First-principles data

Compound & System & Method & Remark & A$_{iso}$(¹¹⁵In) [MHz] & Smallest-magnitude principal value of the ¹¹⁵In hyperfine tensor [MHz] & ¹¹⁵In hyperfine coupling tensor principal component (intermediate in magnitude) [MHz] & Strongest principal hyperfine coupling to the indium-115 nucleus [MHz] \\
\hline
low-density non-crystalline InGaZnO$_4$ (mass density 5.24 g/cm³) & In atom (neighbours O at 2.11, 2.13, 2.14, 2.17, 2.24 and 2.26 Å; nearest metal In at 2.98 Å; 3.39 Å from the defect) at interstitial H (charge 0; as H on metal; nearest metals Zn at 1.7 Å, Zn at 2.3 Å, Zn at 2.9 Å, Ga at 3.1 Å and In at 3.4 Å) & r²SCAN & a learned potential made the glass; this method's Ga and In couplings were 30 to 70% too small in two measured radicals; the isotropic part lacks core polarization; this form is never the stable one in HSE06 & -23.4 & -23.0 & -23.6 & -23.8 \\